First-principles data

Formula  Symmetry  Case  expt.  Functional  Remark  Result
orthorhombic ordered TlSe0.5S0.5  Ima2, No. 46  -  -  optB86b-vdW  doubtful: it includes the strain energy of another functional's geometry  E_form -0.28 eV/atom
alpha-Ti  -  (0001) facet, 4.6 Å slab  Ti (P63/mmc): mean surface energy 1.7 J/m²  PBE  -  surface energy γ 1.85 J m⁻²
1H-CaAlSi  -  (11-20) facet, 10.5 Å slab  -  r²SCAN  doubtful: it includes the strain energy of another functional's geometry  surface energy γ 1.08 J m⁻²
cubic ZrP2O7  Pa-3, No. 205  point defect N_O (next to 2 P), substituted fraction x = 1/28  -  PBEsol  -  total magnetic moment per cell 1 Bohr magnetons; maximum local spin moment 0.600 Bohr magnetons
cubic Mn3W  Fm-3m, No. 225  -  -  SevenNet-0 (machine-learned potential)  -  B0 230 GPa
monoclinic Na6ZnSn2  C2/m, No. 12  (010) facet, 8.2 Å slab  -  PBE+D3(BJ)  -  E_vac − EF 3.29 eV
rhombohedral ordered AlAs0.25Sb0.75  R3m, No. 160  (11-20) facet, 10.7 Å slab  -  SCAN  doubtful: it includes the strain energy of another functional's geometry  surface energy γ 0.66 J m⁻²
3R-WS2  -  2D sheet, layer number N = 1  bulk WS2 (3R, R3m): smallest direct gap 2.06 eV (77 K, A exciton transition energy, exciton binding not added)  r2SCAN+D3(BJ)-ATM  -  calculated minimum direct band gap 1.964 eV
Bi2ZrWO8  C2  neutral O vacancy (site 1 of 4), 24-atom cell  -  HSE06@PBE  doubtful  calculated largest gap near EF 1.624 eV
trigonal WMoCSi  P3m1, No. 156  -  -  vdW-DF-cx  -  density of electronic states g(E) within roughly 0.4 eV on either side of the Fermi level 0.442 states/eV per atom
Mg4SnSiO8  F-43m  -  -  PBE+D3  -  me* 0.33 m_e
rhombohedral ordered Sn0.5Ge0.5  R-3m, No. 166  (11-20) facet, film thickness: 4.4 Å, termination: H  -  PBE  -  E_vac − E_CBM 3.62 eV
monoclinic SiCO4  Cc, No. 9  -  -  PBE  -  calculated bandgap energy 5.75 eV
rhombohedral ordered In0.5Al0.5Sb  R3m, No. 160  (11-20) facet, 4.5 Å slab  -  MS2  -  ionization energy 5.15 eV
cubic Laves phase MgZn2  -  neutral point defect V_Mg, simulation box of 24 atoms  -  r²SCAN  -  density of electronic states g(E) within roughly 0.4 eV on either side of the Fermi level 0.256 states/eV per atom
monoclinic FeCo2NiPd4  Pm, No. 6  -  -  vdW-DF-cx  -  net magnetic moment μ 1.06 μB per atom
orthorhombic Ti2N2O  Cmc2_1, No. 36  (010) facet, 9.1 Å slab  -  PBE  -  surface energy γ 1.31 J m⁻²
trigonal GeSSe  P3m1, No. 156  neutral point defect S_i, simulation box of 24 atoms  -  PBE+D3(BJ)  doubtful  density of electronic states g(E) within roughly 0.4 eV on either side of the Fermi level 0.248 states/eV per atom
RbKS3  Cmc21  (100) surface, 14.7 Å film  -  r²SCAN  -  E_vac − E_CBM 3.11 eV
trigonal TiMoS3Se  P3m1, No. 156  -  -  GFN1-xTB (tight binding)  doubtful: it relaxed to a cell whose proportions differ from the given one's by over 8%  density of electronic states g(E) within roughly 0.4 eV on either side of the Fermi level 0.569 states/eV per atom
NbNiSi  F-43m  (110) surface, 5.9 Å film  -  PBE  doubtful: it includes the strain energy of another functional's geometry  surface energy γ 1.81 J m⁻²
cubic Ta3Pb  Pm-3n, No. 223  -  -  PBEsol  -  a 5.310 Å
rhombohedral CdHfO3  R3c, No. 161  -  -  PBEsol  -  ε(0) 24.9
orthorhombic ZrSiN2F2  Fdd2, No. 43  (010) facet, 4.9 Å slab  -  PBEsol  -  surface energy γ 1.00 J m⁻²